the Nb-Cr-Pt compound NbCrPt5 (P4/nmm) was studied in r2SCAN, where its largest atomic magnetic moment equals 3.34 Bohr magnetons, its saturation magnetisation μ_0M_s equals 0.00 T, its magnitude of the spin polarisation P at the Fermi energy equals 0.00 % and its energy change from FM to the most stable non-FM ordering equals -254 meV per magnetic atom.

Within r2SCAN, TaGaC (P4/nmm) is found to have a total magnetic moment per atom of 0.00 μB/atom.

Within r²SCAN+U+rVV10, Nb2VO7 (niobium vanadium oxide) (Cm) is found to have a mean atomic volume of 13.2 Å³ per atom.

Within r²SCAN+U, Al2WO6 (aluminum tungsten oxide) (P-31m) is found to have a ΔHf of -2.84 eV atom⁻¹.

K3Li2Ti2F11 (potassium lithium titanium fluoride) (C2/m) was studied in r²SCAN+U, where its largest atomic magnetic moment equals 0.70 Bohr magnetons and its saturation magnetisation μ_0M_s equals 0.00 T.

Within r2SCAN, the (10-10) surface of C1 Cl1 Mg1 Sc1 (P63mc) is found to have an E_vac − E_VBM of 4.06 eV.

Within r2SCAN, ordered Hf0.5Zr1.5C (R-3m) is found to have a total magnetic moment per atom of 0.00 μB/atom.

C2 Ca2 Te1 (R-3m) was studied in r2SCAN, where its mean atomic volume equals 23.0 Å³ per atom.

Within r2SCAN, SrTi2H6 (strontium titanium hydride) (P21/m) is found to have a largest atomic magnetic moment of 0.35 Bohr magnetons, a saturation magnetisation μ_0M_s of 0.00 T and a magnitude of the spin polarisation P at the Fermi energy of 0.00 %.

The (01-1) surface of LiAgSn2F10·2H2O (P1) was studied in r2SCAN, where its specific surface energy equals 0.29 J/m^2.

Within r²SCAN+U, Mg11Ni2Mn7Ge10O40 (R-3m) is found to have a ΔHf of -2.31 eV atom⁻¹.

Ti3RuGa2Ge3 (titanium ruthenium gallium germanide) (Pnma) was studied in r2SCAN, where its total magnetic moment per atom equals 0.00 μB/atom.

The (001) surface of Cu3Sn (Cmcm) was studied in r2SCAN, where its specific surface energy equals 1.01 J/m^2.

Within r2SCAN, the (100) surface of F2 K2 O5 Sr1 Tc2 (P21/m) is found to have a specific surface energy of 0.25 J/m^2.

Within HSE06, Cr5O12 (chromium oxide) (R-3c) is found to have a largest atomic magnetic moment of 2.35 Bohr magnetons, a saturation magnetisation μ_0M_s of 0.00 T and an energy change from FM to the most stable non-FM ordering of -18 meV per magnetic atom.

YInN2 (P3m1) was studied in r2SCAN, where its total magnetic moment per atom equals 0.01 μB/atom.

Within r2SCAN, Co2GaAs (P21) is found to have a total magnetic moment per atom of 0.00 μB/atom.

Within PBEsol+DMFT at 600 K with a fixed double counting, Ba3Ti2VN6 (barium titanium vanadium nitride) (P4/nmm) (double counting: fixed, bands: pbesol, kelvin: 600) is found to have a magnetic-ion share of the DMFT DOS at the gap edge where that share is smaller (0 if gapless or if a wide band sets the gap) of 0.00 %.

distorted inverse spinel LiCuVO4 was studied in r²SCAN+U, where its spin-spiral stabilization energy relative to the most stable collinear configuration equals 0.5 meV per magnetic atom.

The (001) surface of NbWB2 (I41md) was studied in r2SCAN, where its specific surface energy equals 3.01 J/m^2.

F5 Fe3 O2 (P21/c) was studied in HSE06, where its computed band-gap energy equals 3.98 eV.

Within r2SCAN, Ti2Ru2Si (titanium ruthenium silicide) (C2/m) is found to have a mean atomic volume of 14.2 Å³ per atom.

BaLa2Ga2As4 (barium lanthanum gallium arsenide) (P-1) was studied in r2SCAN, where its mean atomic volume equals 28.0 Å³ per atom.

Within r2SCAN, Nb8Mn12Be3Al (P2/m) is found to have a computed band-gap energy of 0.00 eV.